DFT results

DFT-HSE06 gives a substitutional Ti impurity at the B site in zinc blende boron nitride (charge -1, spin 1, about Td symmetry, nucleus: B with 4 N at 1.56 to 1.57 Å, 3.61 Å from the atom with the most spin, mean of 6 alike) (remark: in a test radical the isotropic part was over 25% off the all-electron value) an a_iso(¹¹B) of 0.12 MHz and an A_dip(¹¹B) (A∥ = A_iso + 2A_dip) of 0.56 MHz.

PBEsol on HSE06 geometries predicts that B on Ga's site next to Li on Ga's site in wurtzite GaN (space group P63mc) (charge -1, spin 1/2, about C1 symmetry, nucleus: B with 4 N at 1.61 to 1.66 Å, part of the defect, 1.61 Å from the atom with the most spin) has an a_iso(¹¹B) of -15.2 MHz, an A_dip(¹¹B) (A∥ = A_iso + 2A_dip) of 1.93 MHz, a boron-11 quadrupole coupling constant (QCC) of 0.22 MHz and a net spin within the atom's Voronoi cell of -0.005 electrons.